- CdV4O9 (P4/n): r²SCAN+U volume per atom 12.1 Å^3/atom
- tetragonal Li2Ti3Pd2AuIn2Al (I-4m2): r2SCAN meta-GGA G 60 GPa, Young's modulus E 155 GPa
- rhombohedral Li2Ca8O9 (R-3m): r2SCAN meta-GGA volume per atom 12.9 Å^3/atom
- tetragonal Er2PdH6 (I4/mmm): r2SCAN meta-GGA G 34.5 GPa, Young's modulus E 93.5 GPa
- tetragonal Ni3Be2Zn (P4/mmm): r2SCAN meta-GGA phonon-limited resistivity at 300 K along the most conductive direction (r2SCAN, with any spin-orbit correction) 5.37 μΩ·cm
- α-KrF2: HSE06 hybrid DFT calculated bandgap energy 4.89 eV
- rhombohedral NaSn4As3 (R-3m): r2SCAN meta-GGA theoretical density 5.73 g cm⁻³, formation energy with respect to competing phases 49 meV/atom, cohesive energy 3.01 eV/atom, D(E_F) 0.26 per eV per atom
- rhombohedral Sc2B2N (R-3m): r2SCAN meta-GGA theoretical density 3.94 g cm⁻³, formation energy with respect to competing phases 45 meV/atom, cohesive energy 6.41 eV/atom, D(E_F) 0.24 per eV per atom
- AlB2-type YB2 (P6/mmm), (10-11) surface: r2SCAN meta-GGA γ_surf 1.80 J m⁻²
- cubic Laves phase LaRh2: r2SCAN meta-GGA formation enthalpy -0.73 eV/atom
- tetragonal ReAlSi (P4/nmm): r²SCAN+rVV10 volume per atom 13.4 Å^3/atom
- tetragonal TiWO5 (P4/n): r²SCAN+U theoretical density 5.58 g cm⁻³, formation energy with respect to competing phases 65 meV/atom
- rhombohedral AgAl4 (R-3m): r2SCAN meta-GGA v_F (rms) 11.75 10⁵ m/s, plasma energy along the a direction 8.20 eV, intraband plasma frequency for b-axis polarisation 8.20 eV, intraband plasma frequency for c-axis polarisation 8.48 eV
- Zn2FeWO6 (P1): r²SCAN+U formation enthalpy -1.85 eV/atom
- In4GeS8 (F-43m): r²SCAN+rVV10 G 17 GPa, Young's modulus E 45 GPa
- cubic Mg3Hg (Pm-3m), (2 1 1) face: r2SCAN meta-GGA γ_surf 0.72 J m⁻²
- YGe2Si6O (R-3m), (0001) surface: r2SCAN meta-GGA γ_surf 1.11 J m⁻²
- orthorhombic K2Sn2O3 (Pmmn): HSE06 hybrid DFT calculated E_g (direct) 1.76 eV
- Sc2TcAl (Fm-3m): r²SCAN+rVV10 calculated bandgap energy 0.00 eV
- PtHg (P4/mmm): r2SCAN meta-GGA total magnetic moment per atom 0.00 μB/atom
- trigonal KLiLu2O4 (P-3m1): HSE06 hybrid DFT formation enthalpy -2.87 eV/atom
- Nb2MoSe (P42/nbc): r2SCAN meta-GGA G 67 GPa, Young's modulus E 179 GPa
- TlMg2SbO6 (P-1): r²SCAN+rVV10 bulk modulus B_0 132 GPa
- La4Ni2O9 (P2/c): r²SCAN+U G 63 GPa, Young's modulus E 167 GPa
- tetragonal Ta8W (I4/mmm): r2SCAN meta-GGA theoretical density 16.94 g cm⁻³, formation energy with respect to competing phases 12 meV/atom, cohesive energy 7.98 eV/atom, D(E_F) 1.09 per eV per atom
- rhombohedral K4BeSb2 (R-3m), temperature: 300: Boltzmann equation in r²SCAN+rVV10 r²SCAN+rVV10 κ_l,avg at T = 300 K 1.14 W m-1 K-1, worst-direction phonon thermal conductivity k_ph at 300 K (Boltzmann transport, r2SCAN) 1.14 W m-1 K-1, max/min LTC anisotropy at 300 K (DFT-r2SCAN + BTE) 1.01, ⟨Γ/ω⟩ (phonon BTE, r2SCAN, 300 K) 3.52 %, fraction of the phonon thermal conductivity carried by interband tunneling at 300 K (r2SCAN BTE) 8.04 %
- triclinic Rb5Ge2H4 (P-1): r2SCAN meta-GGA total magnetic moment per atom 0.00 μB/atom
- rhombohedral NaAgZn4Sc2O8 (R-3m): r2SCAN meta-GGA formation enthalpy -2.21 eV/atom
- Mg2Pd3O8 (C2/m), (100) surface: r²SCAN+rVV10 E_vac − E_VBM 7.90 eV
- Ti3Te2 (I4/mmm): DFT (PBEsol) volume per atom 21.0 Å^3/atom
- tetragonal NaCd4O4 (I4/m), (0 0 1) face: DFT (PBEsol) workfunction 3.28 eV
- YTh3In2 (Fmm2): r²SCAN, Reuss's bound at 300 K bulk modulus in the Reuss approximation at T = 300 K from the r2SCAN meta-GGA 59.3 GPa